Calculated properties

r2SCAN gives an O atom (bonded to 3 In and 1 Ga; to 2 In and 1 Ga without the defect; 3.51 Å from the defect) at interstitial H (charge +1; as a hydroxyl; nearest metals Ga at 2.4 Å, In at 2.7 Å, Ga at 2.8 Å, In at 2.9 Å and In at 3.1 Å) in In-Ga-O in the amorphous phase (In:Ga at. ratio 1:1) (remark: such values missed their lab check; a learned potential made the glass; includes a lasting rearrangement of the glass) a ¹⁷O quadrupolar coupling constant C_Q of 2.60 MHz and an asymmetry parameter of the nuclear quadrupole interaction of 0.23.
HSE06 gives LiPd2Sn (Fm-3m) (remark: not checked against measurements; the lattice has imaginary phonons at 295 K in one or more functionals) a Fermi surface area (both spin channels included) of 36.8 Å⁻², a Fermi velocity averaged over the Fermi surface of 11.4 ×10⁵ m/s and a density of states at the Fermi level of 0.316 states/(eV atom).
LAK on r2SCAN geometries predicts that a Zn atom (neighbours O at 1.90, 1.91, 1.96 and 2.03 Å; nearest metal Zn at 2.81 Å; 4.6 Å from the defect) at an O vacancy (charge +1; the missing O was bonded to 2 Ga and 1 Zn; nearest metals Ga at 1.8 Å, Ga at 2.0 Å, Zn at 2.6 Å, Zn at 3.0 Å and Zn at 3.4 Å) in Ga-Zn-O in the amorphous phase (Ga:Zn at. ratio 1:5) (remark: not checked against measurements; a learned potential made the glass; the isotropic part lacks core polarization; this form is never the stable one in HSE06) has a contact hyperfine coupling to the Zn-67 nucleus of 15.5 MHz, a principal ⁶⁷Zn hyperfine coupling constant of smallest magnitude of 13.3 MHz, an intermediate-magnitude principal value of the ⁶⁷Zn hyperfine tensor of 14.4 MHz and a largest-magnitude principal value of the ⁶⁷Zn hyperfine tensor of 18.8 MHz.
r2SCAN gives Al_In in cubic indium oxide (at the 8a Wyckoff position with 6 O nearest neighbours, average distance 2.18 Å) a no. of unpaired e⁻ (charge +2) of 0.0, a no. of unpaired e⁻ (charge +1) of 1 and a no. of unpaired e⁻ (charge 0) of 0.0.
r2SCAN+rVV10 predicts that a C atom (bonded to 2 H and 2 C) of intact adsorbed Si(nPr)Cl3 on uncovered (0001) face of ruthenium (0.99 nm⁻² coverage) (remark: at best metastable, as a reacted form is lower) has an internuclear distance of the carbon-hydrogen bond of 1.10 Å, a length of the shortest carbon–carbon bond of 1.52 Å, a largest bonded C–C distance of 1.53 Å and a height relative to the topmost heavy atom of the surface before adsorption of 3.6 Å.
transition-state theory on HSE06-D3(BJ)//r2SCAN+rVV10 with a CCSD(T) cluster correction predicts that the etch step (*O)3Si(CH3) + H2O(g) → (*O)3Si(OH) + CH4(g) (H2O replacing CH3) on α-cristobalite SiO2(101) with 4.9 Si-CH3 per nm² (1.63 nm² cell) (remark: r2SCAN+rVV10 missed its lab check on barriers) has a log10 reaction rate (s⁻¹ per free site, from gas, 1 Torr, 25 °C) of -35.4, a log10 reaction rate (s⁻¹ per free site, from gas, 1 Torr, 250 °C) of -19.4, a log10 reaction rate (s⁻¹ per free site, from gas, 1 Torr, 600 °C) of -10.8, a log₁₀ of the surface reaction rate constant k (s⁻¹) from the adsorbed state at 25 °C of -29.5 and a log₁₀ of the surface reaction rate constant k (s⁻¹) from the adsorbed state at 250 °C of -11.8.
a mean-field microkinetic model on RPBE//rev-vdW-DF2 (worse than guessing on published processes) gives AB-type thermal ALD of PtSi (A = Pt(acac)2, B = SiH2I2) on Si-terminated PtSi(011) (cell axes b < a < c) (doses: 10 Pa for 2 s then 100 Pa for 10 s, with 5 s purges, acac: acetylacetonate) (remark: this model missed its lab check; the model has no sink for the precursor's carbon, so any that stays limits growth; saturation is unsure, as dense layers rebuild the surface; no growth of PtSi; that may be false, as this functional puts deposition too far uphill) a net GPC (Pt, 400 °C) of 0.00 atoms/nm² and a net GPC (Si, 400 °C) of 0.00 atoms/nm².
r2SCAN-D4/SMD//B3LYP-D4 with 12 explicit outer waters gives the aqueous equilibrium [Zn(H2O)6]²⁺ + C4H5NO4²⁻ ⇌ [Zn(C4H5NO4)(H2O)3] + 3 H2O (ligand, in any protonation state: iminodiacetate) (remark: the same calculation in ωB97M-V/SMD missed its lab check; the method's mean absolute error on like measurements is 1.9 log units; a structure keeps a stray imaginary mode) a common logarithm of the equilibrium binding constant at 25 °C of 14.8.
ωB97M-V//ωB97X-D3(BJ) predicts that the reaction SeO2(OH)2⁺(g) → SeO(OH)2⁺(g) + O(g) (remark: not checked against measurements; unsure, as CCSD(T) disagrees) has a dissociation energy (T = 0 K) of 1.58 eV.
PBE0-D3(BJ)//ωB97X-D3(BJ) predicts that gaseous Rh(CH3)Cl2 has an E(singlet) − E(triplet) of 18.1 kJ/mol.
binary-encounter-Bethe (BEB) theory on Hartree-Fock orbitals with an ωB97M-V threshold predicts that gaseous SiH(SH) (name: hydrido(sulfanyl)silicon) (remark: not checked against measurements) has a peak value of the total electron ionisation cross-section Q_ion of 8.17 Å² and an electron energy at which the ionization cross section peaks of 56 eV.
transition-state theory on rev-vdW-DF2 with r2SCAN+rVV10's prefactor gives a single Mo adatom on monolayer MoS2 under 1.5% of biaxial tension (remark: the same calculation in r2SCAN+rVV10 missed its lab check on barriers; the adatom is metastable, as it's lower once it enters or rearranges the surface; assumes that the spin changes freely along the path) a rate constant k_hop(25 °C) per path, easiest direction of 35 s⁻¹, a rate constant k_hop(100 °C) per path, easiest direction of 7700 s⁻¹, a rate constant k_hop(250 °C) per path, easiest direction of 3.6e+06 s⁻¹ and a rate constant k_hop(400 °C) per path, easiest direction of 1.1e+08 s⁻¹.
r2SCAN gives interstitial O in non-crystalline In-Ga oxide of metal ratio In:Ga = 2:1 (charge 0, as a peroxide ion, with O bonded to In at 2.14 Å, In at 2.15 Å, and O bonded to In at 2.27 Å, In at 2.28 Å, In at 2.63 Å) (remark: a learned potential made the glass) a r(O–O) of 1.470 Å, a highest local vibrational mode frequency of the defect (harmonic, frozen host) of 887 cm-1 and an average partial charge of that oxygen from Bader analysis of -0.72 e.
LDA on r2SCAN+rVV10 geometries predicts that a shorted FeCAP made of (111)-oriented Pca21 Hf0.5Zr0.5O2 and Ru(0001) electrodes (6 cation planes thick, ordered alloy, hcp Ru strained to fit the film, abrupt single-domain model, polarization counted from cubic fluorite, with 1/2 O added and 1/2 H added for each outermost cation at its top interface, polarized away from the top interface) (remark: not checked against measurements) has an out-of-plane electric field E_z inside the film (negative if antiparallel to P) of -1.4 MV/cm.
r2SCAN + Boltzmann transport with a constant mean free path predicts that orthorhombic Ti3B4 (Immm, orthorhombic) (crystal structure from r²SCAN, cell edges a, b, c in order of increasing length) (remark: this method missed its lab check; so anisotropic that a polycrystal's value can lie far from the mean) has an apparent carrier conc. n_Hall at 295 K (from magnitude of avg. R_H) of 4.59 ×10²² cm⁻³ and a μ_Hall/ℓ (T = 295 K, MFP ℓ in nm) of 0.971 cm²/Vs.
rev-vdW-DF2//r2SCAN+rVV10 predicts that the reaction [C2H3O2]* + Ru(tmm)(CO)3 → [C2H3O2]Ru(tmm)(CO)2* + CO (Ru(tmm)(CO)3 = tricarbonyl(trimethylenemethane)ruthenium) at a full inhibitor layer of acetic acid (bound by AcOH + OH* → C2H3O2* + H2O; 3.4 per nm²) on amorphous WO3 with 4.1 OH per nm² (a model of tungsten's native oxide) (1.46 nm² cell) (remark: not checked against measurements; an unconfirmed saddle; one patch of a glass that a learned potential made) has a transition-state level, with the zero of energy at the separated reactants of 1.38 eV and a transition-state energy relative to the adsorbed state of 2.02 eV.